Q: What does r²SCAN give for GaAsO3 (No. 8) (remark: signs depend on the cell's orientation)?
A: The r33 (electronic contribution) is 1.31 pm/V, the r11 (electronic contribution) is -1.02 pm/V, the r21 (electronic contribution) is -0.61 pm/V, the r62 (electronic contribution) is -0.64 pm/V, the r53 (electronic contribution) is -0.24 pm/V and the r23 (electronic contribution) is 0.00 pm/V.

Task: estimate the r²SCAN result for Ca5TiN4F2 (No. 38) (remark: signs depend on the cell's orientation).
Answer: r23 (electronic contribution) 2.24 pm/V, r42 (electronic contribution) 2.28 pm/V, r33 (electronic contribution) -1.15 pm/V, r51 (electronic contribution) -1.72 pm/V and r13 (electronic contribution) -1.82 pm/V